crystal  system  theory  remark  result
amorphous oxide with a metal composition of In:Ga:Zn = 5:1:3  Zn atom (bonded to 4 O at 1.89 to 2.12 Å), quenched sample no. 5, free of defects  r²SCAN  such values missed their lab check; a learned potential made the glass; the sign means little, as η is near 1  ⁶⁷Zn C_Q 22.9 MHz; asymmetry η<sub>Q</sub> of the quadrupole coupling tensor 0.99
a-InZnO (In:Zn = 1:3)  Zn atom (bonded to 4 O at 1.95 to 1.97 Å), quenched sample no. 6, free of defects  r²SCAN  such values missed their lab check; a learned potential made the glass  ⁶⁷Zn C_Q 10.4 MHz; asymmetry η<sub>Q</sub> of the quadrupole coupling tensor 0.83
amorphous Ga-Zn oxide (Ga:Zn = 5:1)  Zn atom (bonded to 4 O; 3.80 Å from the defect) at an O vacancy holding one H (charge +1; as H on metal; the missing O was bonded to 3 Ga; nearest metals Ga at 1.7 Å, Ga at 2.3 Å, Ga at 2.5 Å, Ga at 2.9 Å and Ga at 3.3 Å)  HSE06 on r2SCAN geometries  such values missed their lab check; a learned potential made the glass; the sign means little, as η is near 1  ⁶⁷Zn C_Q 15.5 MHz
amorphous In-Ga-Zn oxide (In:Ga:Zn = 1:3:6)  Zn atom (bonded to 4 O; to 5 O without the defect; 2.22 Å from the defect) at interstitial H (charge +1; as a hydroxyl; nearest metals Zn at 2.2 Å, Zn at 2.4 Å, Ga at 2.4 Å, In at 2.7 Å and Zn at 2.8 Å)  r²SCAN  such values missed their lab check; a learned potential made the glass  ⁶⁷Zn C_Q 17.5 MHz; asymmetry η<sub>Q</sub> of the quadrupole coupling tensor 0.46
a-GaZnO (Ga:Zn = 1:5)  Zn atom (bonded to 4 O; 3.36 Å from the defect) at an O vacancy holding one H (charge -1; as H on metal; the missing O was bonded to 4 Zn; nearest metals Zn at 1.6 Å, Zn at 1.7 Å, Zn at 1.7 Å, Zn at 2.2 Å and Zn at 3.5 Å)  LAK on r2SCAN geometries  such values missed their lab check; a learned potential made the glass; metals trap two of the electrons, and in HSE06 such forms are almost never as stable as charge +1  ⁶⁷Zn C_Q -14.6 MHz
amorphous Ga-Zn oxide (Ga:Zn = 2:1)  Zn atom (bonded to 4 O; 2.39 Å from the defect) at an O vacancy holding one H (charge -1; as H on metal; the missing O was bonded to 2 Ga and 2 Zn; nearest metals Ga at 1.6 Å, Ga at 2.1 Å, Zn at 2.4 Å, Zn at 3.3 Å and Zn at 3.4 Å)  LAK on r2SCAN geometries  such values missed their lab check; a learned potential made the glass; metals trap two of the electrons; includes a lasting rearrangement of the glass  ⁶⁷Zn C_Q -23.5 MHz
a-InZnO (In:Zn = 2:1)  Zn atom (bonded to 4 O; 2.46 Å from the defect) at interstitial H (charge -1; as a hydroxyl; nearest metals Zn at 2.5 Å, In at 2.5 Å, Zn at 2.5 Å, In at 2.9 Å and Zn at 3.1 Å)  r²SCAN  such values missed their lab check; a learned potential made the glass; it may ionize in a larger cell; metals trap two of the electrons, and in HSE06 such forms are almost never as stable as charge +1  ⁶⁷Zn C_Q 15.9 MHz; asymmetry η<sub>Q</sub> of the quadrupole coupling tensor 0.34
amorphous oxide with a metal composition of In:Ga:Zn = 2:1:2  Zn atom (bonded to 4 O; 3.88 Å from the defect) at interstitial H (charge -1; as a hydroxyl; nearest metals Zn at 2.5 Å, In at 2.8 Å, In at 3.0 Å, In at 3.1 Å and Zn at 3.2 Å)  HSE06 on r2SCAN geometries  such values missed their lab check; a learned potential made the glass; metals trap two of the electrons, and in HSE06 such forms are almost never as stable as charge +1  ⁶⁷Zn C_Q -19.4 MHz